Computed values

We ran r2SCAN+U on Li3MgMnAl3O8 [R-3m, no. 166] and found that its magnetic moment is 0.00 Bohr magnetons per atom. We ran r2SCAN+rVV10 on the (102) facet of MgIn2SnAs4 [I-42m, no. 121] and found that its surface energy is 0.74 J m⁻². We ran r2SCAN+rVV10 on the (011) facet of Li4TiSe4 [Pnma, no. 62] and found that its surface energy is 0.42 J m⁻². When Sr2VSbO6 [Pna2_1, no. 33] is calculated with hybrid DFT (HSE06), the theoretical bandgap energy is 3.78 eV. When SrCaTiO4 [P4/nmm, no. 129] is calculated with DFT (r2SCAN), the crystal density is 4.38 g/cm3 and the cohesive energy is 6.19 eV atom⁻¹. When ScCo2P2 [I4/mmm, no. 139] is calculated with DFT (r2SCAN), the formation energy from the elements is -0.98 eV atom⁻¹. We ran r2SCAN+U on Ni9Rh2O12 [C2/m] and found that its crystal density is 6.92 g/cm3 and its ΔE vs. competing phases is 59 meV atom⁻¹. When La4O4TeF2 [I4/mmm, no. 139] is calculated with DFT (r2SCAN), the magnetic moment is 0.00 Bohr magnetons per atom.